First-principles data

According to DFT (r2SCAN), CaCu2Ge2 (I4/mmm) has an interband ε2 (0.5 eV) of 24, an interband ε2 (0.75 eV) of 20, an interband ε2 (1 eV) of 12, an interband ε2 (1.25 eV) of 9.8, an interband ε2 (1.5 eV) of 8.1 and an interband ε2 (2 eV) of 8.9.
At the DFT (r2SCAN) level, the La-Zr compound LaZr5 (P-6m2, #187) shows a volume of 25.1 Å³/atom.